Calculated properties

| Crystal | Space group | Theory | States at the Fermi level [per eV per atom] |
|---|---|---|---|
| F7 Mn6 O5 | Amm2 | r2SCAN+U | 0.11 |
| Sc-Mg-Pd compound ScMgPd | I4mm | DFT-r2SCAN | 0.35 |